First-principles data

crystal & case & method & remark & lower bound on the base-10 logarithm of the uptake rate on Cu(111) relative to HfO$_{2}$ at 150 °C & lower bound on the base-10 logarithm of the uptake rate on Cu(111) relative to HfO$_{2}$ at 250 °C & lower bound on the base-10 logarithm of the uptake rate on Cu(111) relative to HfO$_{2}$ at 350 °C & log10(uptake rate on Cu(111) / uptake rate on HfO$_{2}$) at 150 °C, upper limit & log10(uptake rate on Cu(111) / uptake rate on HfO$_{2}$) at 250 °C, upper limit & log10(uptake rate on Cu(111) / uptake rate on HfO$_{2}$) at 350 °C, upper limit \\
\hline
bare Cu(111) versus amorphous HfO2 with 6.7 OH per nm² & initial uptake of dichlorobis(cyclopentadienyl)hafnium after the inhibitor bis(dimethylamino)dimethylsilane (100 Pa; a layer with a one-molecule gap in each cell wherever it stays), precursor at 10 Pa & transition-state theory on rev-vdW-DF2//r2SCAN+rVV10 (no better than guessing on published processes) & this method missed its lab check on sticking probabilities; first steps on ideal surfaces, not a film's selectivity; one patch of a glass that a learned potential made; the limits are for a further step that takes 1 s or no time; this approach missed its lab check on selectivity; uptake on Cu(111) may be too high; uptake on HfO2 is rough & -1.7 & -3.0 & -2.7 & 5.2 & 4.1 & 3.3 \\